Simulation summary

compound & space group & case & functional & remark & largest single-site spin moment (m$_{max}$) [μB] \\
\hline
TaLi$_{7}$O$_{6}$ & R3 & Ge$_\text{Li}$ (site 1 of 3), substitution level 1/14 & r2SCAN & doubtful: two programs disagree under PBEsol & 0.669 \\